Q: What does DFT (PBEsol) give for a neutral hafnium-site vacancy in ordered Hf₀.₅Ti₁.₅C (space group P6₃/mmc) (calculated in a cell of 48 atoms)?
A: The average DOS within approximately ±0.4 eV of the Fermi level is 0.648 states/eV per atom.

Q: What does DFT (r2SCAN) give for TiRh₃In₂ (space group P4/mmm)?
A: The average DOS within approximately ±0.4 eV of the Fermi level is 0.512 states/eV per atom.

Q: What does hybrid DFT (HSE06) give for lutetium replacing yttrium in YFe₂Ga₂C (space group P4/mmm) (site fraction 1/4)?
A: The average DOS within approximately ±0.4 eV of the Fermi level is 0.253 states/eV per atom.

Task: estimate the rVV10 result for TaW₃S₅Te₃ (space group Pm).
Answer: average DOS within approximately ±0.4 eV of the Fermi level 0.405 states/eV per atom

Task: estimate the mBEEF result for SrIr2Si2 (space group I4/mmm).
Answer: average DOS within approximately ±0.4 eV of the Fermi level 0.263 states/eV per atom

Task: estimate the DFT (PBEsol) result for neutral barium on the calcium site (next to 12 Al, 3 Ba and 1 Ca) in ordered Ba₀.₂₅Ca₀.₇₅Al₂ (space group R3m) (calculated in a cell of 48 atoms).
Answer: average DOS within approximately ±0.4 eV of the Fermi level 0.516 states/eV per atom

Task: estimate the HSE03 result for Hf substituting for Nb in VNb2TaC4 (space group P4/mmm) (1 in 8) (remark: doubtful: the cells may differ in a second way, such as a distortion that only some of them made, so their differences needn't come from the stated change).
Answer: average DOS within approximately ±0.4 eV of the Fermi level 0.359 states/eV per atom

Task: estimate the DFT (LDA) result for orthorhombic copper monoselenide.
Answer: average DOS within approximately ±0.4 eV of the Fermi level 0.415 states/eV per atom

Task: estimate the DFT (PBEsol) result for hafnium replacing tantalum (next to 8 W) in Ta₄W₃Ir (space group Pmmm) (4.17% Hf-doped).
Answer: average DOS within approximately ±0.4 eV of the Fermi level 0.531 states/eV per atom

Q: What does DFT (r2SCAN) give for Ga substituting for Sn (site 5 of 7) in Ni6Sn7Bi (space group Pm) (1 in 14)?
A: The average DOS within approximately ±0.4 eV of the Fermi level is 0.429 states/eV per atom.

Task: estimate the SCAN+rVV10 result for ruthenium replacing iron in jacobsite (Mn ferrite) (site fraction 1/8) (remark: doubtful).
Answer: average DOS within approximately ±0.4 eV of the Fermi level 0.400 states/eV per atom, spin polarization around the Fermi energy -37.26 %, net spin magnetization integrated over the cell 51.62 Bohr magnetons and largest local spin magnetic moment μ_spin 4.465 Bohr magnetons

Q: What does MVS give for Ir substituting for Co in TiCoNiZn (space group F-43m) (1 in 8)?
A: The average DOS within approximately ±0.4 eV of the Fermi level is 0.536 states/eV per atom and the spin polarization around the Fermi energy is 24.51 %.

Q: What does DFT (LDA) give for Ba2SrRuO6 (space group R-3) (remark: not the ground state)?
A: The average DOS within approximately ±0.4 eV of the Fermi level is 0.509 states/eV per atom, the spin polarization around the Fermi energy is 35.08 % and the largest local spin magnetic moment μ_spin is 0.930 Bohr magnetons.

Q: What does DFT (LDA) give for L12 PtCu₃?
A: The average DOS within approximately ±0.4 eV of the Fermi level is 0.503 states/eV per atom.

Task: estimate the DFT (r2SCAN) result for a neutral nickel-site vacancy in rock-salt nickel monoxide (calculated in a cell of 32 atoms) (remark: not the ground state).
Answer: average DOS within approximately ±0.4 eV of the Fermi level 0.243 states/eV per atom, spin polarization around the Fermi energy 96.59 %, net spin magnetization integrated over the cell 28 Bohr magnetons and largest local spin magnetic moment μ_spin 1.676 Bohr magnetons

Q: What does DFT (PBEsol) give for aluminum replacing iron (site 6 of 6) in Fe₁₁Co (space group P-6m2) (9.09% Al-doped)?
A: The average DOS within approximately ±0.4 eV of the Fermi level is 1.256 states/eV per atom, the spin polarization around the Fermi energy is 0.38 %, the net spin magnetization integrated over the cell is 0.637 Bohr magnetons and the largest local spin magnetic moment μ_spin is 0.546 Bohr magnetons.

Q: What does DFT (PBEsol) give for MoPt₂Si₃ (space group Pmc2₁)?
A: The average DOS within approximately ±0.4 eV of the Fermi level is 0.221 states/eV per atom.

Task: estimate the DFT (r2SCAN) result for ScPdCu₃Ni (space group R3m).
Answer: average DOS within approximately ±0.4 eV of the Fermi level 0.442 states/eV per atom and enthalpy of mixing ΔH_mix from the F-43m end members ScPdNi₄ and ScPdCu₄ -13.73 meV atom⁻¹

Task: estimate the SG4 result for a neutral tin-site vacancy in AuCu₂Sn₃ (space group R-3c) (calculated in a cell of 24 atoms).
Answer: average DOS within approximately ±0.4 eV of the Fermi level 0.368 states/eV per atom

Q: What does DFT (r2SCAN) give for zinc replacing indium in Ag₃In (space group P6₃/mmc) (site fraction 1/6)?
A: The average DOS within approximately ±0.4 eV of the Fermi level is 0.300 states/eV per atom.

Task: estimate the DFT (LDA) result for nitrogen replacing sulfur (site 2 of 2) in Ca₂Y₃S₆ (space group C2/m) (site fraction 1/18).
Answer: average DOS within approximately ±0.4 eV of the Fermi level 0.197 states/eV per atom

Task: estimate the BEEF-vdW result for As substituting for Ge (next to 2 Ge and 2 Sn) in SnGe (space group P-4m2) (1 in 16).
Answer: average DOS within approximately ±0.4 eV of the Fermi level 0.174 states/eV per atom

Task: estimate the r2SCAN+D3(BJ)-ATM result for aluminum replacing gallium (11-fold site) in CaPd₄Ga₆ (space group P-6m2) (8.33% Al-doped).
Answer: average DOS within approximately ±0.4 eV of the Fermi level 0.325 states/eV per atom

Task: estimate the r2SCAN+SOC result for a neutral Ru interstitial in BaRu2Ge2 (space group Fddd) (30-atom cell).
Answer: average DOS within approximately ±0.4 eV of the Fermi level 0.436 states/eV per atom